DFT results

formula, space group, system, functional, remark, result
BiSBr, P21/m, +0.8% biaxial strain in the (100) plane, r2SCAN+D3(BJ), -, "energy relative to the unstrained cell 0.363 meV/atom; mean in-plane stress, positive in tension 0.235 GPa"
TaRh intermetallic, "P4/nmm, tetragonal", -, PET-OMAD-S (machine-learned potential), -, energy of formation -0.4 eV per atom
BaSrV2O7, C2, -, vdW-DF-C09, -, hole mass (harmonic mean over directions) 2.801 m_e
potassium zinc antimonide (KZn4Sb3), "P4/mmm, tetragonal", -, MACE-MPA-0 (machine-learned potential), -, lowest optical phonon at the zone centre (negative if imaginary) -31.32 cm⁻¹
CsLiGeF6, P312, -1.5% biaxial strain in the (0001) plane, DFT (r2SCAN), -, "energy relative to the unstrained cell 1.306 meV/atom; mean in-plane stress, positive in tension -0.860 GPa"
beryllium silver titanium sulfide (BeAg2TiS4), "I-42m, tetragonal", uniaxially strained by -1% along [100], hybrid DFT (HSE06), -, "calculated smallest direct gap 2.296 eV; energy relative to the unstrained cell 0.255 meV/atom; uniaxial stress, positive in tension -0.403 GPa"
CrB-type nickel monoboride, -, strained +1.5% in shear between [010] and [100], DFT (r2SCAN), -, mean distance to the nearest neighbour 1.934 Å; shortest distance from Ni to its first shell of neighbours 2.085 Å; longest distance from Ni to its first shell of neighbours 2.168 Å
NbCu2, Immm, on the lattice of NbNi2, DFT-PBEsol, -, lowest optical phonon at the zone centre (negative if imaginary) 169.8 cm⁻¹
Bi3SbS4Br4, P1, "+2.4% biaxial strain in the (100) plane, other dimensions held", DFT (LDA), -, "energy relative to the unstrained cell 7.448 meV/atom; mean in-plane stress, positive in tension 1.767 GPa"
GeC, R-3m, -1% biaxial strain in the (0001) plane, PBEsol+D3(BJ), -, "energy relative to the unstrained cell 4.189 meV/atom; mean in-plane stress, positive in tension -4.941 GPa"
Au2AgCu intermetallic, "P4/mmm, tetragonal", -, r2SCAN+D3(BJ), -, volume 16 Å³ per atom
Rb4AuBr2Cl, P2/m, -, DFT-PBEsol, -, bulk modulus 14 GPa
HgGa4As4S, "R3m, rhombohedral", -, MACE-MPA-0 (machine-learned potential), -, energy of formation -0.3 eV per atom
cesium gallium sulfide (CsGaS2), "C2, monoclinic", -, BLYP, doubtful: it includes the strain energy of another functional's geometry, energy of formation -1.1 eV per atom
barium magnesium sulfide (BaMgS2), "Pnma, orthorhombic", -, DFT-PBEsol, -, mean electron mass 0.49 electron masses
Cu2MgSnS2Se2, "C2, monoclinic", -, DFT (r2SCAN), -, hole mass (harmonic mean over directions) 0.303 m_e